Calculated properties

Compound, Space group, Case, Theory, Remark, Result
Ra2TeF2(101) surface, "I4/mmm, no. 139", 8.5 Å film, HSEsol, -, E_vac − E_CBM 0.88 eV
Ti3PdNi2, P4/mmm, "(101) surface, 10.8 Å film", vdW-DF2, doubtful: it includes the strain energy of another functional's geometry, specific surface energy 1.67 J/m2
calcium copper phosphide CaCu4P2, "R-3m, no. 166", "lead substituting for copper (6-fold site), 1 in 16", r2SCAN meta-GGA, -, a-axis lattice constant 4.066 angstrom; cell length c 22.91 angstrom; mean distance between the dopant and its 6 nearest neighbours 2.747 angstrom; relative change in mean atomic volume 6.173 %
La2YPt4Ga3 intermetallic, "C222, no. 21", "neutral missing platinum atom (site 3 of 3), 30-atom cell, from the pure elements", r2SCAN meta-GGA, doubtful: it includes the strain energy of another functional's geometry, E_form 2.56 eV
Co5Pd3, P3m1, -, HSE06 hybrid DFT, "doubtful: the run may have ended in a false, metastable or unconverged electronic or spin state", electronic density of states near the Fermi level (within about 0.2 eV) 0.301 states/eV per atom; spin polarisation in the vicinity of the Fermi level -24.87 %; max. atomic spin moment ms 2.249 μB
vanadium molybdenum nitride VMoN2, "P-6m2, no. 187", "(11-20)-oriented surface, 5.6 Å film", HSE12s, -, electronic density of states near the Fermi level (within about 0.2 eV) 0.362 states/eV per atom
Mg2IrAl3 intermetallic, "P6_3/mmc, no. 194", -, MACE-MPA-0 (machine-learned potential), -, bulk elastic modulus 95 GPa
lanthanum palladium silver germanide La2PdAgGe2, "P-6m2, no. 187", "neutral missing palladium atom, 24-atom cell, from the pure elements", PET-MAD-S 1.6 (machine-learned potential), -, E_form 1.57 eV
cubic barium silicide, -, "cadmium substituting for silicon, 12.5% Cd", r2SCAN meta-GGA, -, computed occupied-unoccupied gap 0.000 eV
strontium zinc gallium germanide Sr2Zn3Ga4Ge, "P-4m2, no. 115", "neutral interstitial oxygen, 30-atom cell, from the pure elements", r2SCAN meta-GGA, -, E_form -2.80 eV
potassium scandium ruthenium oxide K2ScRuO6, "Fm-3m, no. 225", "neutral missing oxygen atom, 40-atom cell", r2SCAN meta-GGA, -, "avg. 1NN radial relaxation around the defect (+ outward, − inward) 0.121 angstrom; greatest distance moved by any host atom 0.154 angstrom"
iridium aluminum oxide IrAlO4, "Cmmm, no. 65", -, r2SCAN meta-GGA, -, electronic density of states near the Fermi level (within about 0.2 eV) 0.390 states/eV per atom